DFT results

* lanthanum cobalt oxide (Pnma): r2SCAN+U spontaneous magnetization 0.40 T, magnitude of the spin polarisation of the Fermi-level density of states 100 % [measured: LaCoO3 (phase not stated): saturation moment per atom 0.14 μB (film, 10 K, epitaxially strained on LSAT(111))]
* RbCoO2 (Pnma): r2SCAN+U spontaneous magnetization 0.00 T, energy by which FM order is favored over the best competing order -339 meV per magnetic atom
* caesium silver iron chloride (Fm-3m): r2SCAN+U spontaneous magnetization 0.00 T
* CrAsO4 (Cmmm): r2SCAN+U spontaneous magnetization 0.00 T, energy by which FM order is favored over the best competing order -44.2 meV per magnetic atom
* Cr(BF4)F (P2/c): r2SCAN+rVV10 spontaneous magnetization 0.00 T, energy by which FM order is favored over the best competing order -23.2 meV per magnetic atom
* YFeCo3B (P6/mmm): r²SCAN spontaneous magnetization 0.00 T, magnitude of the spin polarisation of the Fermi-level density of states 0.0 % [measured: saturation moment per atom 0.717 μB]
* La4Co3O10 (I4/mmm): r2SCAN+U spontaneous magnetization 0.28 T, magnitude of the spin polarisation of the Fermi-level density of states 100 %, energy by which FM order is favored over the best competing order 42 meV per magnetic atom
* Mn2Hf3Ta2O13 (C2/m): PBE spontaneous magnetization 0.00 T
* Cs2AgCuF6 (Fm-3m): r²SCAN spontaneous magnetization 0.00 T, energy by which FM order is favored over the best competing order -40.3 meV per magnetic atom
* cubic double perovskite Sr2CrTaO6: r2SCAN+U spontaneous magnetization 0.00 T
* HfVAl (Cm): r²SCAN spontaneous magnetization 0.09 T
* CoFeSiO4 (Imma): r2SCAN+U spontaneous magnetization 0.00 T, energy by which FM order is favored over the best competing order -5 meV per magnetic atom
* NiVO3 (Cmcm): r²SCAN spontaneous magnetization 0.00 T, energy by which FM order is favored over the best competing order -22 meV per magnetic atom
* Li2V5F12 (P312): PBE spontaneous magnetization 0.47 T, energy by which FM order is favored over the best competing order -83 meV per magnetic atom
* Cs3W2F9 (R3m): r2SCAN+U spontaneous magnetization 0.00 T, energy by which FM order is favored over the best competing order -255 meV per magnetic atom
* CoFe3O6 (P-1): r2SCAN+U spontaneous magnetization 0.11 T, energy by which FM order is favored over the best competing order -266.2 meV per magnetic atom